PBEsol + defect scattering theory gives an added S atom in CoSi2 in Fm-3m (having taken the site of one Co, which it pushed off) (remark: not checked against measurements; less reliable, as a host atom has left its site; probably only metastable against splitting into two defects) a dρ_0/dc (c → 0) of 21.1 μΩ cm per at.%.